DFT results

At the r²SCAN level, BaLa3Sb3 (R3c) shows a shear modulus G of 24 GPa and a modulus of elasticity in tension of 60 GPa.

At the HSE level, Ti16Ge8O47Te (P1) (no spin) shows a ΔEf of -2.6 eV atom⁻¹.